We ran DFT (PBEsol) on the band of the O-H stretch of OH bonded to two Hf (the lower in wavenumber of 2 such; one mode per cell) at the reacting site after the step O-HfCl3* + H2O → O-HfCl2(OH)* + HCl (earlier: HfCl4 binds at O-H and loses Cl as HCl) on amorphous HfO$_{2}$ slab bearing 6.7 OH per square nanometer of surface (1.2 nm² cell) (remark: such values missed their lab check in r2SCAN+rVV10; one small patch, and a learned potential made the glass; the product may have lower forms) and found that its harm. freq. is 3593 cm-1.

When Tc on Mg's site in MgO [Fm-3m] (charge +1, spin 1, about D4h symmetry, nucleus: Tc with 6 O at 2.05 to 2.12 Å, part of the defect and with the most spin) is calculated with PBEsol on HSE06 geometries (remark: transition-metal guests' couplings missed their lab check; the orbital term is left out, and may be large), the A$_{iso}$(⁹⁹Tc) is -240 MHz and the ⁹⁹Tc dipolar hyperfine constant b (A∥ = a + 2b) is 67.2 MHz.

When near-interface Al_Ga in an a-Al$_{2}$O$_{3}$/a-InGa$_{3}$Zn$_{2}$O$_{8}$ stack (1.1 Å into the amorphous InGa3Zn2O8 from interface 1, at a site bonded to 4 O, Fermi level at the VBM of amorphous InGa3Zn2O8, against fcc Al and α-Ga) is calculated with DFT (r2SCAN) (remark: one site in one model; includes a wider rearrangement of the stack; not converged with the cell's size; not checked against measurements), the formation energy (q = 0) is -2.91 eV.

We ran DFT (r2SCAN) on I trapped at a vacancy of Al in NiAl [Pm-3m] (remark: not checked against measurements; the lowest interstitial has a host atom off its site, which may take a high barrier to reach; the small cell strains the interstitial, raising its energy; the lone vacancy reconstructs, with one Ni atom moved from its own site to a site of Al) and found that its common logarithm of the vacancy content per matrix atom that puts half of the I in I–vacancy complexes at 100 °C is -92.4, its common logarithm of the vacancy content per matrix atom that puts half of the I in I–vacancy complexes at 400 °C is -50.1 and its common logarithm of the vacancy content per matrix atom that puts half of the I in I–vacancy complexes at 800 °C is -30.5.

When the •Ga≡As3 defect near the Al$_{2}$O$_{3}$/In$_{0.5}$Ga$_{0.5}$As(110) interface (0.8 Å into the In0.5Ga0.5As from interface 2, the lower (110) face of In0.5Ga0.5As against Al2O3, total charge 0, reaction: Ga-H → bare Ga + H in a nearby bond) is calculated with r²SCAN + transition-state theory with a kT/h prefactor (remark: one path at one site in one model; the bonds that change differ from those named; not checked against measurements), the log10 of the forward rate constant (s⁻¹) from the ZPE-corrected barrier at 125 °C is -4.5 and the log10 of the forward rate constant (s⁻¹) from the ZPE-corrected barrier at 400 °C is 2.8.

We ran B3LYP-D4/C-PCM on the Sc-N hydrolysis step in acidic wet etching of ScN (modeled by the ScCl$_{2}$(H$_{2}$O)-NHSc(OH)$_{2}$(H$_{2}$O) cluster) with aqueous H$_{3}$O⁺ (3 further explicit waters, etchant at 1 mol/L, hydrolysis) (remark: this method missed its lab check; the metal has fewer neighbors than in many solids, so may react far more easily than its film; the metal may hold too few waters; ωB97M-V's barriers on metals are below measured ones; forms with a further bridge, which can be much lower, were left out) and found that its free-energy increase ΔG at 25 °C between the two states identified by ωB97M-V as setting the barrier is 62.1 kJ mol⁻¹.

We ran LC-ωPBE-D3(BJ)/SMD//B3LYP-D4 on the aqueous cleavage of the Si-O bond of SiF-O at a corner of the prism Si$_{6}$O$_{9}$, on the edge between its two triangles, whose other corners bear H (a cluster model of SiO$_{2}$) by H$_{3}$PO$_{4}$ (3 further explicit waters, etchant at 1 mol/L, associative path) (remark: this method missed its lab check; the change with temperature is unreliable; the vibrations don't confirm a saddle) and found that its log10 of the pseudo-first-order Eyring rate constant per bond in s⁻¹ at 80 °C and 1 mol/L etchant is 1.4 and its log10 of the pseudo-first-order Eyring rate constant per bond in s⁻¹ at 160 °C and 1 mol/L etchant is 1.5.

When F⁻-induced Ge–O bond scission in the SiGe model cluster Ge(SiH$_{3}$)$_{3}$-OH in water (3 further explicit waters, etchant at 1 mol/L, associative path) is calculated with r²SCAN-D4/SMD//B3LYP-D4 (remark: this method missed its lab check; rough, as its top isn't a saddle), the overall free-energy barrier ΔG‡ (25 °C, largest climb from the reactants or any earlier minimum) is 74.7 kJ mol⁻¹ and the log10 of the pseudo-first-order Eyring rate constant per bond in s⁻¹ at 25 °C and 1 mol/L etchant is -0.3.

We ran DFT (r2SCAN) on migration of the Rh interstitial in molybdenum monocarbide [P-6m2] and found that its net Bader charge of the Rh atom in the transition state is -0.37 e, its Rh magnetic moment at the saddle point is 0 μ_B, its saddle-point relaxation volume is 20.3 Å^3, its shortest Rh–C separation in the transition-state geometry is 2.02 Å and its shortest Rh–Mo separation in the transition-state geometry is 2.31 Å.

When silicon carbide [F-43m] (in biaxial tension in (111), equal strains in the plane, free along its normal) is calculated with DFT (PBEsol) (remark: not checked against measurements), the ideal biaxial strength (first maximum of the true stress) is 46.6 GPa and the biaxial ε$_{eng}$ at σ$_{peak}$ is 20 %.

When the removal of one surface atom as NH3(g) on GaN(10-10) passivated by one NH$_{2}$ on each outermost Ga and one H on each outermost N, with 1.0 HF per nm² adsorbed (0.99 nm² cell) is calculated with rev-vdW-DF2//r²SCAN+rVV10 (remark: not checked against measurements; an upper bound), the ΔE$_{rem}$ (minimum over sites found, any ligands supplied by the surface) is 0.37 eV.

We ran r²SCAN+rVV10 on a shorted capacitor of polar (Pca21) HfO2 (001) between Ti-ended TiN(111) electrodes (8 cation planes thick, rock-salt TiN strained to fit the film, abrupt single-domain model, polarization counted from cubic fluorite, with 1/2 O added for each outermost cation at its top interface, polarized away from the top interface, planes counted from the interface that the polarization points away from) (remark: not checked against measurements) and found that its local density of states at the Fermi energy in cation plane 1 is 0.074 per eV per cation, its local density of states at the Fermi energy in cation plane 2 is 0.0048 per eV per cation, its local density of states at the Fermi energy in cation plane 3 is 0.00041 per eV per cation, its local density of states at the Fermi energy in cation plane 4 is 5.3e-05 per eV per cation, its local density of states at the Fermi energy in cation plane 5 is 0.00011 per eV per cation and its local density of states at the Fermi energy in cation plane 6 is 0.0014 per eV per cation.

We ran r²SCAN+rVV10 on La-doped antipolar o-ZrO$_{2}$ (Pbca), La on 6.25% of cation sites, 1.56% compensating and 3.12% uncompensated V_O as fractions of O sites (stress-free, one quasi-random Zr30La2O61 cell) and found that its mean q$_{B}$(La) is 2.06 e, its mean q$_{B}$(Zr) is 2.60 e and its mean q$_{B}$(O) is -1.35 e.

When non-polar orthorhombic (Pbcn) HfO2 with Sr on 6.25% of the cation sites and compensating vacancies on 3.12% of the O sites, with the dopants filling adjacent cation planes in turn, normal to the polar phase's c axis (stress-free, Hf30Sr2O62 cell) is calculated with HSE06 on r²SCAN+rVV10 geometries (remark: not checked against measurements), the calculated VBM–CBM gap (counting any defect levels) is 5.2 eV.

When the etch step (*Si)(*SiH)2Si(CH3) + H2O(g) → (*Si)(*SiH)Si(CH3)(OH) + *SiH2 (H2O breaking the Si-Si chain bond) on H-terminated Si(110) (one H per surface Si atom) (1.25 nm² cell) is calculated with HSE06-D3(BJ)//r²SCAN+rVV10 with a CCSD(T) cluster correction (remark: not checked against measurements), the E$_{ads}$ = E(surface + reactant) − E(surface) − E(reactant) is -0.15 eV and the energy of the product state with respect to the non-interacting reactants is 0.71 eV.

When adsorbed CH$_{3}$NC(CH$_{3}$)NCH$_{2}$ on Co/Si-terminated CoSi$_{2}$(110) is calculated with RPBE//rev-vdW-DF2 (remark: the same calculation in rev-vdW-DF2 missed its lab check), the adsorption energy ΔE$_{ads}$ (exothermic negative) is -2.04 eV and the formation energy referenced to gas-phase CH$_{4}$, NH$_{3}$ and H$_{2}$ is 4.75 eV.